Computed values

## NiScON (space group P4/mmm), at 300 K
r2SCAN results
lattice thermal conductivity (a): 23 W/(m K)
lattice thermal conductivity (b): 23 W/(m K)
lattice thermal conductivity (c): 22 W/(m K)

## Cu2CdO4 (space group I41/a), p-type carriers
r2SCAN+SOC results
remark: The undoped crystal's own electrons and holes change the coefficient by 10 μV/K or more up to 10¹⁹ per cm³ at 600 K and up to 10²⁰ at 900 K, and the second set's often at heavier doping and lower temperature too. Those values, of which some even have their sign reversed, hang on the gap, and on giving electrons and holes the same relaxation time. r2SCAN usually makes a gap too narrow. HSE06 gives these bands a gap of 1.76 eV
Seebeck coefficient at 300 K (doping 1e+18 per cm³): 654 μV/K
Seebeck coefficient at 300 K (doping 1e+19 per cm³): 457 μV/K
Seebeck coefficient at 300 K (doping 1e+20 per cm³): 263 μV/K
Seebeck coefficient at 300 K (doping 1e+21 per cm³): 104 μV/K

## Mg2Pt (space group I4/mcm)
r2SCAN results
mean linear thermal expansion (100 K): 7.4 ppm/K
mean linear thermal expansion (200 K): 11.0 ppm/K
mean linear thermal expansion (300 K): 12.0 ppm/K
mean linear thermal expansion (400 K): 12.5 ppm/K
mean linear thermal expansion (500 K): 12.7 ppm/K
mean linear thermal expansion (700 K): 12.9 ppm/K

## Ba2Ge (space group Pnma), at 300 K
r2SCAN results
lattice thermal conductivity: 0.82 W/(m K)
isotopically pure lattice thermal conductivity: 0.83 W/(m K)
lattice thermal conductivity in 100 nm grains: 0.67 W/(m K)
lattice thermal diffusivity: 0.78 mm²/s
isochoric heat capacity: 1.05 MJ/(m³ K)
heat capacity weighted anharmonic linewidth percent of frequency: 3.3

## AgZn2BO4 (space group I-42m), holes
HSE06+SOC results
highest power factor over relaxation time (300 K): 27 ×10¹⁰ W/(m K² s)
highest power factor over relaxation time (600 K): 57 ×10¹⁰ W/(m K² s)
highest power factor over relaxation time (900 K): 76 ×10¹⁰ W/(m K² s)

## C12H6N2O4Pb (space group Pmn21)
r2SCAN and r2SCAN+rVV10 results
largest Pockels coefficient: 7.93 pm/V
largest n3r: 48.0 pm/V
largest n3r over the permittivity along the field: 7.37 pm/V

## Ba10TiRu4O20 (space group Fmm2)
r2SCAN results
vibrational free energy (50 K): 48 meV/atom
vibrational free energy (100 K): 46 meV/atom
vibrational free energy (200 K): 33 meV/atom
vibrational free energy (298 K): 11 meV/atom
vibrational free energy (600 K): -97 meV/atom
vibrational free energy (1000 K): -297 meV/atom

## AgCu2VSe4 (space group P-42m), holes
r2SCAN+SOC results
remark: The undoped crystal's own electrons and holes change the coefficient by 10 μV/K or more up to 10¹⁹ per cm³ at 900 K, and the second set's often at heavier doping and lower temperature too. Those values hang on the gap, and on giving electrons and holes the same relaxation time. r2SCAN usually makes a gap too narrow. HSE06 gives these bands a gap of 1.59 eV
Seebeck coefficient at 600 K (doping 1e+18 per cm³): 647 μV/K
Seebeck coefficient at 600 K (doping 1e+19 per cm³): 453 μV/K
Seebeck coefficient at 600 K (doping 1e+20 per cm³): 262 μV/K
Seebeck coefficient at 600 K (doping 1e+21 per cm³): 105 μV/K